Computed values

Zr$_{2}$Ir(101) [I4/mcm], 4.3 Å thick / PBEsol / N(E) within ~0.2 eV of E$_{F}$ 1.237 states/eV per atom